DFT results

## anatase TiO₂, titanium-site lithium (Li_Ti)
r2SCAN results
remark: the spin is unsure; this charge state isn't settled
on-site magnetic moment of Li in the +2 charge state, integrated over the PAW sphere: -0.01 μB
on-site magnetic moment of Li in the +1 charge state, integrated over the PAW sphere: 0.00 μB
on-site magnetic moment of Li in the 0 charge state, integrated over the PAW sphere: 0.00 μB